Calculated properties

compound, space group, system, theory, remark, result
Ba₂Mg₃GaSn₄, P4̄m2, Mössbauer signal from 119Sn nuclei, r²SCAN, -, mean IS (vs. CaSnO₃ or SnO₂) 2.06 mm/s
MnAgZn₂, P4/mmm, -, r²SCAN, "metallic, and in good metals electrons carry most of the heat", B/G 2.62; longitudinal wave velocity 4.32 km/s; transverse sound velocity 2.17 km/s; average elastic wave velocity vm 2.44 km/s; characteristic Debye temperature Θ 294 K; minimum lattice thermal conductivity 0.79 W/m-K